| Compound | Symmetry | Case | Method | Result |
|---|---|---|---|---|
| SrMg5As4 | P2/m | - | r2SCAN+rVV10 | calculated bandgap 1.60 eV |
| LaRu2Si2 | I4/mmm | - | r²SCAN | minimum over directions of the r2SCAN phonon-limited resistivity ρ at room temperature 10.09 μΩ-cm; ρ_max/ρ_min over crystal directions in r2SCAN 2.46; phonon-limited resistivity at 77 K from the Ziman formula (r2SCAN) 2.39 μΩ-cm; phonon-limited temperature coefficient of resistivity α (r2SCAN, 300 K) 0.38 % per K; Drude transport lifetime τtr at room temperature 16.7 fs; unscreened plasma frequency ωp from the r²SCAN functional 4.19 eV |
| K2AuP | Cmcm | - | r²SCAN | optical permittivity ε_opt 6.31 |
| Li4MgWN4 | Pmmn | temperature: 300 | r²SCAN | lattice contribution to the thermal conductivity at room temperature, maximized over direction (Boltzmann equation, r2SCAN functional) 12.21 W/m·K; isotopically pure average lattice thermal conductivity at room temperature (r2SCAN, BTE) 10.67 W/m·K; τ_4ph⁻¹/τ_tot⁻¹ for heat-carrying modes (r2SCAN-BTE, T = 300 K) 3 %; κ-weighted median phonon MFP (r2SCAN, BTE, 300 K) 66.8 nm; κ_lat along the a axis at room temperature from the phonon Boltzmann equation in r2SCAN 11.29 W/m·K; κph(300 K) parallel to b from the Peierls–Boltzmann equation at the r²SCAN level 12.21 W/m·K |